With r2SCAN+rVV10, we obtain for a freestanding ZrO2 membrane with (111) faces and 6 cation layers, derived from the polar oIII polymorph (Pca2_1) (polar axis c, with 1 × (OH⁻ added on the positive face and H⁺ added on the negative face), doped with 2 N for O and 1 O vacancy per 46 Å² cell, dopants in the outermost cation layer at the polarization's negative face) (remark: not checked against measurements; includes a lasting rearrangement of the host; sensitive to the arrangement of H) a vacuum-level offset of the doped film minus that of the undoped film (positively polarized surface relative to negatively polarized surface) of -0.23 eV.
Calculations on Ca impurity in cubic elemental silver (Ag) [Fm-3m] with RPBE on r2SCAN geometries (remark: the same calculation in r2SCAN missed its lab check on differences between solutes) yield an activation energy for vacancy-mediated diffusion at equilibrium, referenced to the most stable site of 0.96 eV.
Calculations on the band of the rock of CH3 bonded to Si (the 2nd highest in wavenumber of 3 such; one mode per cell) at the reacting site before the step O-H* + O-SiMe2(NMe2)* → (O)2SiMe2* + HNMe2 (earlier: SiMe2(NMe2)2 binds at O-H and loses NMe2 as HNMe2) on amorphous InGaZnO4 slab bearing 6.9 OH per square nanometer of surface (lateral cell size 1.2 nm²) with r2SCAN+rVV10 (remark: such values missed their lab check in r2SCAN+rVV10; one small patch, and a learned potential made the glass) yield a wave number (harmonic) of 745 cm⁻¹ and a harmonic vibrational frequency upon H-to-D isotopic substitution of 577 cm⁻¹.
Calculations on polar orthorhombic (Pca21) HfO2 with Y on 12.5% of the cation sites and Mo on 6.25% of the cation sites (σ = 0, Hf26Y4Mo2O64 SQS (one configuration), homogeneous P reversal through Pbcm, O anions traversing the metal planes) with r2SCAN+rVV10 yield an average displacement of the anions with respect to the cations of 0.737 Å and an average dynamical charge per anion along the switching path of -2.05 e.
With r2SCAN+rVV10, we obtain for GaN(0001) with 1.9 × 10¹⁴ HF/cm² adsorbed on an initial termination of 75% Ga–NH2 and 25% Ga–NH3 (lateral cell area of 1.05 nm²) (remark: the polar slab has an unscreened field) an initial mean Bader charge of surface Ga later bonded to 1 added F of 1.68 e, a mean Bader charge of surface Ga bonded to 1 added F, after modification of 1.76 e, a pre-modification average Ga–N back-bond distance (bonds that remain unbroken) at surface Ga sites that bind 1 added F of 1.949 Å and an average backbond length to N after the modification for surface Ga bound to 1 of the added F (intact backbonds only) of 1.920 Å.
Calculations on an In atom (neighbours O at 2.00, 2.07, 2.16, 2.18 and 2.46 Å; nearest metal Ga at 3.09 Å; 5.09 Å from the defect) at an O vacancy holding one H (charge 0; as H on metal; the missing O was bonded to 2 In and 1 Ga; nearest metals Ga at 2.0 Å, In at 2.1 Å, In at 2.2 Å, In at 3.2 Å and Zn at 3.3 Å) in In-Ga-Zn oxide (amorphous, 1:2:1 metal atomic ratio) with HSE06 on r2SCAN geometries (remark: a learned potential made the glass; it may ionize in a larger cell; this form is never the stable one in HSE06) yield a N_s↑ − N_s↓ in the atom's PAW sphere of 0.004 electrons, a p-orbital spin population in the atom's PAW sphere of 0.001 electrons and a net spin of d character in the atom's projector augmented-wave sphere of 0.001 electrons.
Calculations on an O atom (bonded to 1 In, 1 Ga and 1 Zn at 1.82 to 2.11 Å) in In-Ga-Zn oxide (amorphous, 1:4:1 metal atomic ratio) (sample 5, generated by quenching, no defect introduced) with r2SCAN meta-GGA (remark: such values missed their lab check; a learned potential made the glass) yield a ¹⁷O quadrupolar coupling constant C_Q of 5.32 MHz and an asymmetry parameter of the nuclear quadrupole interaction of 0.29.
Calculations on an ordered monolayer of the phosphonic acid C6H6F9O3P (R-PO(OH)2 → RPO3H* + ½ H2, R = 1H,1H,2H,2H-perfluorohexyl) on bare Ta(110) surface with r2SCAN+rVV10 on rev-vdW-DF2 geometries (remark: this kind of calculation missed its lab check) yield a most favourable monolayer density in terms of energy per molecule (of 2.61, 3.26 and 3.72) of 3.26 molecules/nm².
Calculations on an In atom (bonded to 4 O and 1 H; to 5 O without the defect; 2.17 Å from the defect) at an O vacancy holding one H (charge +1; as H on metal; the missing O was bonded to 3 In; nearest metals In at 2.1 Å, In at 2.2 Å, In at 2.2 Å, In at 3.0 Å and In at 3.5 Å) in In-Ga-Zn oxide (amorphous, 4:1:1 metal atomic ratio) with r2SCAN meta-GGA (remark: not checked against measurements; a learned potential made the glass; without the cell's charged background, about 0.2 eV higher per unit of positive charge; with the core hole its sign may differ) yield an initial-state In 1s core-level binding energy shift relative to the In average in the defect-free film of 0.46 eV and a ΔE_B(In 1s, initial state) with respect to the same site in the defect-free cell of 0.60 eV.
Calculations on P on Si's site next to Y on Zr's site in ZrSiO4 [I41/amd] (charge +1, spin 1/2, about Cs symmetry, nucleus: Si with 4 O at 1.59 to 1.69 Å, 1.69 Å from the atom with the most spin) with HSE06 hybrid DFT (remark: the isotropic part lacks core polarization) yield a ²⁹Si isotropic hyperfine coupling constant of 27.9 MHz and a ²⁹Si anisotropic hyperfine parameter b (with A∥ = a + 2b) of 1.05 MHz.
With HISS, we obtain for the W–Si complex (W_Hf–Si_Hf) in baddeleyite-type hafnium dioxide (net spin moment: 1 μB for charge -1, 2 μB for charge -2, metastable defect configuration for charge -1) (remark: may be a broken-symmetry spin state; a lower electronic state was found; the host also self-traps holes; such values missed their lab check) a 0 K emission peak width (FWHM) for capture of a VBM hole by the -2 charge state of 0.50 eV.
With DD-PBE0 on HSE06 geometries, we obtain for Ge on Al's site next to La on Al's site in alpha-Al2O3 [R-3c] (charge +2, spin 1/2, about C1 symmetry, nucleus: La with 11 O at 2.13 to 3.04 Å, part of the defect, 4.13 Å from the atom with the most spin) (remark: the isotropic part lacks core polarization) a ¹³⁹La isotropic hyperfine coupling constant of 55.6 MHz and a ¹³⁹La dipolar hyperfine term A_dip (A∥ = A_iso + 2A_dip) of 40.1 MHz.
With PBEsol on r2SCAN geometries, we obtain for Cu on Hf's site in amorphous Hf41Si11N48 (mean over sites) (remark: not checked against measurements; a learned potential made the glass; some hops differ from the host atom's; only 2 sites gave a value; sites were chosen for an easy hop of the host's atom) a binding energy of the solute–V_Hf pair at neighbouring sites (positive = bound) of -0.52 eV and an activation energy of the vacancy hop relative to that of Hf itself (difference in barriers minus vacancy binding) of -0.80 eV.
With r2SCAN-D4//ωB97X-D3(BJ), we obtain for the gas-phase reaction Pt(acac)2 + O → Pt(CH3C(O)CHC(CH2)O)(acac) + OH (acac: acetylacetonate) (remark: the same calculation in ωB97M-V missed its lab check on activation energies) an enthalpic barrier at 298 K from infinitely separated reactants along the triplet reaction path of -28.5 kJ/mol.
With r2SCAN+rVV10, we obtain for a polar Pca2_1 ZrO2(111) slab between the (0001) faces of two ruthenium electrodes shorted together (6 cation planes thick, hcp Ru strained to fit the film, abrupt single-domain model, polarization counted from cubic fluorite, with 1/2 O removed and 1/2 N added for each outermost cation at its top interface, polarized toward the top interface) (remark: the same calculation in HSE06 missed its lab check) an electron SBH at the interface on the tail side of the polarization vector of 1.58 eV, an electron Schottky barrier height with polarization pointing toward the interface of 1.44 eV, a hole SBH at the interface on the tail side of the polarization vector of 2.80 eV and a hole barrier height for polarization directed toward the interface of 2.94 eV.
With r2SCAN+rVV10, we obtain for the reaction PH2C(CH3)3(g) → PH2* + C(CH3)3* (dissociative adsorption; PH2 goes to the Si rest atom and C(CH3)3 to the Si adatom) at an adatom and the nearest rest atom (bare Si and bare Si) on unpassivated Si(111)-2×2 surface with silicon adatoms (1.54 nm² slab cell) (remark: the surface has already gained unpaired spins) a ZPE(adsorbed state before reaction) − ZPE(separated reactants) of 0.04 eV.